Computed values

Crystal  Symmetry  Case  Method  Result
As2Co2Y  I4/mmm  -  HSE12s  net magnetic moment μ 0.60 Bohr magnetons per atom
ordered Mg0.75Hg0.25Se  Pmm2  at the lattice parameters of Cd3HgSe4  mBEEF  directional harmonic mean hole mass ⟨1/mh*⟩⁻¹ 0.798 mₑ